DFT results

Within r2SCAN-D4//ωB97X-D3(BJ), the gas-phase dissociative ionization e⁻ + GaMe(SH) → GaMe + SH⁺ + 2 e⁻ (remark: not checked against measurements) is found to have a thermochemical threshold at 0 K of 12.61 eV.